According to r²SCAN+rVV10, the 8-formula-unit BaZrO3 perovskite supercell with 2 Ca substituted for Ba (one quasi-random cell, stress-free, space group Pmm2, pseudocubic axes a ≤ b ≤ c) (remark: not checked against measurements; the perovskite cell's tilts and polarity may come from its cation order; includes local shifts around the defects) has an avg. Zr polar shift ∥ a of 0.000 Å, a mean Zr polar displacement ⟨ub⟩ of 0.000 Å and a c component of the average Zr polar displacement of 0.036 Å. At the DFT-LDA level, RP-phase Sr3Zr2O7 ((001) film at -2% biaxial strain, space group Cmc21, the ideal Ruddlesden-Popper cell's axes a ≤ b) (remark: not checked against measurements) shows an avg. Zr polar shift ∥ a of 0.009 Å, a mean Zr polar displacement ⟨ub⟩ of 0.009 Å, a c component of the average Zr polar displacement of 0.000 Å and a point-charge polarization with formal ionic charges of 4.5 μC/cm2. At the DFT-LDA level, RP-phase Ca3Zr2O7 ((001) film at 0% biaxial strain, space group Cmc21, the ideal Ruddlesden-Popper cell's axes a ≤ b) (remark: not checked against measurements) shows an avg. Zr polar shift ∥ a of 0.042 Å, a mean Zr polar displacement ⟨ub⟩ of 0.042 Å, a c component of the average Zr polar displacement of 0.000 Å and a point-charge polarization with formal ionic charges of 14.9 μC/cm2. At the r²SCAN+rVV10 level, perovskite SrZrO3 with 4 Ba for Sr in 8 formula units (one quasi-random cell, stress-free, space group Pmm2, pseudocubic axes a ≤ b ≤ c) (remark: not checked against measurements; includes local shifts around the defects) shows an avg. Zr polar shift ∥ a of 0.000 Å, a mean Zr polar displacement ⟨ub⟩ of 0.000 Å, a c component of the average Zr polar displacement of 0.002 Å and a point-charge polarization with formal ionic charges of 0.4 μC/cm2.